Computed values

transition-state theory on r2SCAN+rVV10 gives the reaction O-AlMe(OiPr)* + H → O-AlMe* + iPrOH (ligand's removal by a hydrogen atom; following O-H* + AlMe2(OiPr) → O-AlMe(OiPr)* + CH4; the grafted Al is bonded to one O and one OH of the surface) on α-cristobalite SiO2(101) with 4.9 single silanols per nm² (1.63 nm² cell) (remark: not checked against measurements; the products lie above the transition state) a decadic logarithm of the rate per available site in 1/s, from the gas phase over the barrier, at 1 Torr and 100 °C of -7.6, a decadic logarithm of the rate per available site in 1/s, from the gas phase over the barrier, at 1 Torr and 200 °C of -4.9, a decadic logarithm of the rate per available site in 1/s, from the gas phase over the barrier, at 1 Torr and 300 °C of -3.2 and a decadic logarithm of the rate per available site in 1/s, from the gas phase over the barrier, at 1 Torr and 400 °C of -1.9.

ωB97M-V/SMD//B3LYP-D4 predicts that the aqueous cleavage of the Si-O bond of Si(CH3)3-OSi(OH)3 (a cluster model of a silylated oxide or low-k film) by HCl (microsolvated by 3 additional H2O, c(preassociated etchant) = 1 mol/L, direct path without an adduct) (remark: this method missed its lab check) has an electronic energy ΔE of the prereaction complex referenced to the free reactants of -49.4 kJ mol⁻¹, an electronic energy of the transition state relative to the separated reactants (Si-Cl forms, Si-O breaks and H transfer) of 34.4 kJ/mol and an electronic energy ΔE of the product complex referenced to the free reactants of -11.4 kJ mol⁻¹.

r2SCAN+rVV10 predicts that thiophene adsorbed on TiN(111), with a full layer of NH in the places of the next N (molecular adsorption, coverage 1.08 nm⁻²) (remark: an idealized termination) has a net Bader charge of the adsorbate of 0.01 e and an adsorbate-induced work function change of 0.01 eV.

r2SCAN+rVV10 gives HfCl4 adsorbed on a full inhibitor layer of butanal (bound by butanal → C4H7O* + ½ H2; 5.9 per nm²), less one molecule per cell, on clean molybdenum (110) surface (surface cell area 1.54 nm²) (remark: the adsorbed precursor has a lower state, perhaps behind a barrier) a d_min(Hf_molecule–H_inhibitor) of 2.87 angstrom, a h(Hf) of the precursor above the uppermost heavy atom of the unperturbed layer of 1.5 angstrom and a Bader net charge of the adsorbate of 0.00 e.

r2SCAN predicts that a freestanding (100) thin film (t = 0.63 nm) of W (tungsten) [Im-3m, cubic] (4 ML, T = 300 K, I ∥ [001]) (remark: not checked against measurements; magnetic here, unlike the bulk, perhaps spuriously; functionals differ widely on its moments) has a ballistic-limit G/W of 7.60 G₀/nm, a Sharvin conductance per unit cross section GSh/A of 0.928 ×10¹⁵ S/m², a (G_bal/A)/(G_bal/A)_bulk of 1.06, a conductivity normalised by its bulk value at the same constant τ of 0.586 and a majority-spin fraction of the ballistic conductance of 48 %.

r2SCAN+rVV10 predicts that zinc-blende-type GaN alloyed with Sb at a cation fraction of 25% (σ = 0, single SQS configuration, Ga36Sb12N48) has a cell volume normalized per cation site of 25.25 Å^3.

HSE06 + Boltzmann transport with a constant mean free path predicts that SrPdSn3 [I4mm] (r2SCAN structure) (remark: not checked against measurements) has a [ρ(B) − ρ(0)]/ρ(0) (orbital, B ⊥ J, mean of three axes, Bλ = 100 T nm) of 2.7 %, a [ρ(B) − ρ(0)]/ρ(0) (orbital, B ⊥ J, mean of three axes, Bλ = 1000 T nm) of 60 %, a longitudinal Lorentz-force magnetoresistance Δρ/ρ0 (three-axis mean, B × mean free path = 100 T nm) of 1.6 % and a longitudinal Lorentz-force magnetoresistance Δρ/ρ0 (three-axis mean, B × mean free path = 1000 T nm) of 24 %.

HSE06 on r2SCAN+rVV10 geometries predicts that an anatase cell of 16 TiO2 units in which yttrium replaces 2 of the titanium atoms and 1 oxygen atom is missing (fully optimized lattice, most stable atomic arrangement found) (remark: the same calculation in r2SCAN+rVV10 missed its lab check; the rutile cell is partly reconstructed; the rutile cell can't hold a distortion that may lower it; the anatase cell is probably only metastable; these methods wrongly put other TiO2 phases below rutile) has an E_rel (rutile reference) of -77.3 meV per formula unit.

r2SCAN+rVV10 gives a substrate-free ZrO2 film with a thickness of 5 cation layers, cut parallel to the (111) plane of the polar Pca21 crystal (top and bottom surfaces each with 1 adsorbed HCl per 46 Å² cell, polar direction c) (remark: not checked against measurements; it may have no barrier to the lower form; only metastable) a bulk-referenced out-of-plane strain between cation planes 1 and 2 (labeled from the face with positive bound polarization charge) of 1.7 %, a bulk-referenced out-of-plane strain between cation planes 2 and 3 (labeled from the face with positive bound polarization charge) of 1.0 %, a bulk-referenced out-of-plane strain between cation planes 3 and 4 (labeled from the face with positive bound polarization charge) of 1.0 % and a bulk-referenced out-of-plane strain between cation planes 4 and 5 (labeled from the face with positive bound polarization charge) of 0.4 %.

r2SCAN + Boltzmann transport with a constant mean free path predicts that NiPdAs [P-62m, hexagonal] (cell and coordinates from the r²SCAN meta-GGA) (remark: not checked against measurements) has a [ρ(B) − ρ(0)]/ρ(0) (orbital, B ⊥ J, mean of three axes, Bλ = 100 T nm) of 2.2 %, a [ρ(B) − ρ(0)]/ρ(0) (orbital, B ⊥ J, mean of three axes, Bλ = 1000 T nm) of 50 %, a longitudinal Lorentz-force magnetoresistance Δρ/ρ0 (three-axis mean, B × mean free path = 100 T nm) of 0.95 % and a longitudinal Lorentz-force magnetoresistance Δρ/ρ0 (three-axis mean, B × mean free path = 1000 T nm) of 18 %.

transition-state theory on r2SCAN+rVV10 predicts that one HF molecule in organosilicate glass (SiCOH) with one methyl group to three Si (modelled as Si30C10O55H30) (at one cell's bottleneck, centred 1.83 Å from the nearest atom of the undisturbed glass, closest contact F to H 2.10 Å) (remark: not checked against measurements; the glass is a bond-switching model; may hold only below about 10^3 Pa; the gas only turns or shifts at the saddle; a lower path may be missing; uncertain by an order of magnitude or more; a real film may be far more permeable) has a log_10 of the 25 °C dilute-gas permeability through that cell, expressed in mol s⁻¹ m⁻¹ Pa⁻¹ of -12.3.

ωB97M-V//ωB97X-D3(BJ) gives the gas-phase dissociative ionization e⁻ + SnMeF2 → SnF2 + CH3⁺ + 2 e⁻ (remark: not checked against measurements) a minimum energy thermochemically required for the reaction at 0 K of 10.49 eV.

LAK on r2SCAN geometries predicts that an O atom (bonded to 2 In and 1 Ga; to 3 In and 1 Ga without the defect; 1.49 Å from the defect) at interstitial H (charge -1; as a hydroxyl; nearest metals Ga at 2.4 Å, In at 2.5 Å, Ga at 2.6 Å, In at 2.6 Å and In at 2.7 Å) in amorphous In-Ga oxide (In:Ga = 2:1) (remark: such values missed their lab check; a learned potential made the glass; metals trap two of the electrons, and in HSE06 such forms are almost never as stable as charge +1) has a ¹⁷O NMR quadrupolar coupling parameter C_Q of 2.96 MHz.

HSE06 on r2SCAN geometries predicts that an In atom (bonded to 5 O; to 6 O without the defect; 2.47 Å from the defect) at an O vacancy (charge +2; the missing O was bonded to 4 In; nearest metals In at 2.3 Å, In at 2.5 Å, In at 2.5 Å, In at 2.6 Å and In at 3.1 Å) in amorphous In2O3 (remark: such values missed their lab check, which had only other elements; a learned potential made the glass) has a nuclear quadrupole interaction constant C_Q(¹¹⁵In) of 240 MHz.

HISS gives a substitutional chlorine impurity (Cl_O) in amorphous InGaZnO4 prepared by melt quenching at 270 K/ps (O site, originally CN = 4 with r(Zn–O) = 1.87, 1.98 Å and r(In–O) = 2.08, 2.22 Å) (remark: a learned potential made the glass; not checked against measurements; one site in one model; includes a lasting rearrangement of the glass) an E_CBM - E(1+/1-) of -0.15 eV.

r2SCAN+rVV10 predicts that Pt_3 cluster adsorbed on a freestanding MoS2 monolayer with a top-side S vacancy concentration of 1/16 (lowest in energy among the heaped or upright isomers) has a smallest Pt-Pt separation within the cluster of 2.44 angstrom, a distance to the nearest surface S atom of 2.21 angstrom, a Bader charge transfer from the cluster to the support (positive when the cluster loses electrons) of -0.35 e, a sum of the Hirshfeld spin moments of the cluster atoms of 0.0 μB and an adhesion energy relative to the free cluster frozen in its supported geometry (positive = bound) of 5.73 eV.